B2 cobalt monoaluminide, vanadium dopant on a Co site, 1/16 substitution | PBEsol+DMFT | largest long-lived d-shell local moment in the paramagnetic state: 2.403 Bohr magnetons | largest unscreened (instantaneous) d-shell local moment: 2.831 Bohr magnetons
CaIr2In7 (I4/mmm), neutral In vacancy (12-fold site), 30-atom cell | r2SCAN | electronic density of states near the Fermi level (within about 0.4 eV): 0.509 states/eV per atom
PdAsO4 (I41md) | LDA | electronic density of states near the Fermi level (within about 0.4 eV): 0.329 states/eV per atom
strontium calcium platinum silicide (Sr2CaPt7Si2) (C2/m), v_Si× defect, 36-atom simulation cell | HSEsol | electronic density of states near the Fermi level (within about 0.4 eV): 0.256 states/eV per atom
Pt4BiSb3Se4 (Cm) | r2SCAN | formation energy referenced to the Pmn21 phases of PtSbSe and PtBiSe: -3.099 meV atom⁻¹
chalcopyrite copper thiogallate, Ti_Ga defect, doped with 25% titanium | r2SCAN | net magnetic moment of the simulation cell (spin only): 1 Bohr magnetons | highest spin magnetic moment among all atomic sites: 0.803 Bohr magnetons
TeP2O6ClF (P3) | HSE06+D3 (remark: doubtful: the cell and its end members may not have kept one structure) | formation energy referenced to the P-3 phases of TeP2O6F2 and TeP2O6Cl2: 2.574 meV atom⁻¹
AlB2-type magnesium diboride, As_Mg defect, 1/18 substitution | r2SCAN | a: 3.067 angstrom | lattice constant c: 3.525 angstrom | ⟨d_NN⟩ (dopant site, 12-fold coordination): 2.527 angstrom | ΔV_atom/V_atom: 0.327 %
hafnium titanium germanide (Hf2TiGe2) (C2/m) | HSE06 | calculated bandgap: 0.0 eV
Nb-Au compound NbAu2 (P6/mmm) | r2SCAN | electronic density of states near the Fermi level (within about 0.4 eV): 0.341 states/eV per atom
Cd3HgSeTe3 (P1), Ga substituting for Cd (site 3 of 3), 1 in 12 | HSE06 | calculated max. energy gap near E_F: 0.707 eV | calculated highest occupied to lowest unoccupied eigenvalue gap: 0.000 eV
Sc-Pt-Ag compound Sc4Pt2Ag (R-3m), (10-11) surface plane, 3.9 Å thick | PBEsol | electron work function: 2.6 eV